Computed values

[PBE+U] orthorhombic CdO2S2Zn3 (space group #38) (remark: doubtful: it includes the strain energy of another functional's geometry): alloy formation enthalpy from the Amm2 parent compounds CdZn3O4 and CdZn3S4 = 12.88 meV per atom